Computed values

Th3Sn2S3 in I4/mmm, (001) surface
functional: r²SCAN+rVV10
specific surface energy: 0.92 J m⁻²

Hf2 Li1 S4 in No. 227, (310) surface plane
functional: r²SCAN+rVV10
specific surface energy: 0.88 J m⁻²